[PBEsol] GeSiTi2 in No. 10: lowest optical phonon frequency at Γ (imaginary shown as negative) = 101.0 1/cm
[PET-OMAD-S (machine-learned potential)] MgBeSn2As4 in I-4: formation enthalpy = -0.2 eV per atom
[r2SCAN] As4CdSn2Zn in No. 82, P = 3 GPa (remark: without LO-TO splitting): highest Γ-point phonon frequency = 247 1/cm
[PBEsol] BaGaSiF in P4/nmm, on the lattice of BaAlSiF (remark: doubtful): D(E) averaged from about 0.2 eV below to about 0.2 eV above EF = 0.113 states/eV per atom
[PBEsol] NaSe2Tl in No. 166: modulus of rigidity (Hill average) = 17.06 GPa, VRH-averaged elastic modulus E = 44.37 GPa, C11 = 64.18 GPa, C12 = 35.32 GPa, C13 = 22.05 GPa, C33 = 52.12 GPa
[PBEsol+DMFT] Al2Ni3Ti in No. 123: calculated band gap = 0.0 eV
[PET-MAD-S 1.6+D3(BJ) (machine-learned potential)] Al2GaP3 in No. 119, biaxial ε∥ = +2%, (001) plane: cell volume per atom = 21 Å³/atom
[PBEsol] IrLu2MgO6 in No. 148, in the unit cell of MgLu2CoO6: D(E) averaged from about 0.2 eV below to about 0.2 eV above EF = 0.522 states/eV per atom, spin polarization P close to the Fermi level = -28.98 %, largest atomic spin magnetic moment = 0.268 μB
[WC] Al2As4Ca2Sr in No. 12 (remark: doubtful): hole eff. mass (directional harmonic avg.) = 0.533 m0
[vdW-DF-cx] Al3As2GaNP in No. 38: cell volume per atom = 19 Å³/atom
[vdW-DF3-opt1] As2CuGa3Se2 in No. 115: formation enthalpy = -0.4 eV per atom
[r2SCAN] SSe3Zn4 in No. 121: cell volume per atom = 22 Å³/atom
[r2SCAN] Se4Te2TiW2 in No. 156 (remark: doubtful: it includes the strain energy of another functional's geometry): formation enthalpy = -0.6 eV per atom
[r2SCAN] Si5C3Ge2 in I-4m2, -1.6% biaxial strain in the (001) plane: D(E) averaged from about 0.2 eV below to about 0.2 eV above EF = 0.158 states/eV per atom, mean in-plane stress σ∥ (positive = tensile) = -2.672 GPa
[HISS+SOC] GeIrLa in No. 187: calculated band gap = 0.0 eV; vs experimental value: GeIrLa (tI12 (LaPtSi), I41md): band gap = 0 eV (a metal, no gap)
[r2SCAN] AlAs8Ga3In4 in No. 115: electron effective mass = 0.04 m0